According to DFT (LDA), polar orthorhombic ZrO2 (space group Pca2_1) with 12.5% of the cations replaced by Y and 12.5% by Ta (relaxed lattice parameters and positions (zero stress), one Zr24Y4Ta4O64 SQS, no configurational averaging) (remark: not checked against measurements) has a one third of the trace of the optical dielectric tensor of 5.47. According to DFT-PBEsol, titanium-doped rocksalt GaN, dopant site fraction 12.5%, compensating cation-vacancy site fraction 4.17% (relaxed lattice parameters and positions (zero stress), one Ga40Ti6N48 SQS, no configurational averaging) (remark: the same calculation in HSE06 missed its lab check) has a calculated E_gap (counting any defect levels) of 1.2 eV. At the r²SCAN+rVV10 level, the etch step *WCl3 + *Cl → WCl4(g) (the W is an adatom, and takes Cl from the terrace) on W(110) with a terrace Cl coverage of 5.3 nm⁻² (A = 1.13 nm² per surface cell) shows a r(W-Cl) at the TS, bond formed of 2.73 Å, a W-Cl distance at the transition state, a bond that the reaction breaks, shorter of two of 2.69 Å, a r‡(W-Cl), longer of two cleaved bonds of 3.30 Å and an ω_imag at the TS, lower bound on its absolute value of 86 1/cm. According to B3LYP-D4/C-PCM with no outer waters, [In(C2H3O3)(H2O)4]2+ in water (octahedral, singlet, ligand bound by 1 alcohol OH and 1 carboxyl O, protonated at coordinated alcohol O; ligand, in any protonation state: glycolate) has a r(In–O_carboxyl) of 2.117 Å, a bond length from In to the ligand's alcohol OH of 2.234 Å, a shortest indium–water bond length of 2.191 Å and a length of the longest indium–water bond of 2.215 Å. According to scalar-relativistic LDA, an isolated Be⁰–Ti⁰ atom pair (lowest electronic state found, relative to the separated-atom limit) (remark: not checked against measurements) has an energy relative to the separated atoms at R = 0.3 Å of 871.8 eV, an energy relative to the separated atoms at R = 0.35 Å of 598.7 eV, an energy relative to the separated atoms at R = 0.4 Å of 425.9 eV, an energy relative to the separated atoms at R = 0.45 Å of 313.2 eV, an energy relative to the separated atoms at R = 0.5 Å of 236.9 eV and an energy relative to the separated atoms at R = 0.6 Å of 142.6 eV. According to harmonic transition-state theory on RPBE//rev-vdW-DF2, Rh(acac)3* → Rh(acac)2* + acac* on H-precovered Rh(111) (5.1 H/nm²) (1.57 nm² cell, acac: acetylacetonate) (remark: any barrier to entering the layer is left out; DFT didn't follow the whole path; may be too fast, as any rise to the separated fragments isn't counted) has a log10 of the reactive sticking coefficient at 300 °C, neglecting site blocking by the layer of -32.4. According to PBEsol ΔSCF on r²SCAN+rVV10 geometries, a Zn atom (bonded to 2 O of the surface) of the adsorbed product of the step O-H* + O-ZnEt* → (O)2Zn* + C2H6 (earlier: ZnEt2 binds at O-H and loses Et as C2H6) on InGaZnO4 (amorphous, 6.9 surface OH per nm²) (0.86 nm⁻² coverage) (remark: its lab check passed, but had no case like this; one small patch, and a learned potential made the glass; the surface is metastable, as it has a lower form; its calibration, in a metal, may not carry over; the product may have lower forms) has a Zn 2p3/2 binding energy (referenced to the vacuum level of the adsorbate-free surface, calibrated to one measured line) of 1027.50 eV. At the r²SCAN ΔSCF level, a Hf atom (bonded to 6 O at 1.96 to 2.20 Å and 1 N at 2.57 Å; 2.1 Å from the defect's centre; 2.5 Å into the amorphous HfO2 from the electrode's outer plane) at an O vacancy (2.1 Å into the amorphous HfO2 from the electrode's outer plane) in a stack of amorphous HfO2 layer between (001)-oriented TiN electrodes with an additional 5.2 oxygen atoms per square nanometre (remark: atoms' shifts narrowly missed their lab check; one small model of the interface; the stack has a lower, rebuilt form; includes a wider rearrangement of the stack; atoms move off their sites; the frozen core made Hf's shifts 21% too large in test molecules) shows an EB(Hf 4f, with defect) − EB(Hf 4f, same atom without defect) of -0.23 eV. According to LAK on r²SCAN geometries, an O atom (bonded to 1 In, 1 Ga and 1 Zn; 2.48 Å from the defect) at an O vacancy holding one H (charge -1; as H on metal; the missing O was bonded to 3 Ga; nearest metals Ga at 1.5 Å, Ga at 1.6 Å, Ga at 2.1 Å, Ga at 2.7 Å and Ga at 3.4 Å) in amorphous In-Ga-Zn oxide (In:Ga:Zn = 1:4:1) (remark: such values missed their lab check; a learned potential made the glass; metals trap two of the electrons, and in HSE06 such forms are almost never as stable as charge +1) has a C_Q(¹⁷O) of 4.53 MHz. According to r²SCAN+rVV10, wurtzite ZnS with Cd on 25% of the cation sites (stress-free, one quasi-random Zn36Cd12S48 cell) has a mean Born effective charge of Zn, ⊥ c of 1.96 e, a mean Z*33 of Zn (3 ∥ c) of 2.05 e, a mean Born effective charge of Cd, ⊥ c of 2.06 e, a mean Z*33 of Cd (3 ∥ c) of 2.16 e, a mean Born effective charge of S, ⊥ c of -1.98 e and a mean Z*33 of S (3 ∥ c) of -2.08 e. According to rev-vdW-DF2, an ordered monolayer of the aminosilane C8H21NSi (O-H* + R-SiMe2(NMe2) → O-SiMe2R* + HNMe2, R = butyl) on surface-hydroxylated alpha-Al2O3(0001) with bridged OH groups at an areal density of 15.3 nm⁻² (2.56 molecules per square nanometre, with 2 in the computational cell) (remark: this kind of calculation missed its lab check) has a molecular layer thickness, taken as the vertical distance from the uncoated surface's top atom to the layer's top atom, H not counted of 6.4 Å. At the scalar-relativistic MP2 level, an isolated K⁰–Kr⁰ atom pair (lowest electronic state found, relative to the separated-atom limit) (remark: not checked against measurements) shows an energy relative to the separated atoms at R = 0.4 Å of 2467.9 eV, an energy relative to the separated atoms at R = 0.45 Å of 1767.2 eV, an energy relative to the separated atoms at R = 0.5 Å of 1281.1 eV, an energy relative to the separated atoms at R = 0.6 Å of 733.4 eV, an energy relative to the separated atoms at R = 0.7 Å of 460.8 eV and an energy relative to the separated atoms at R = 0.8 Å of 305.6 eV.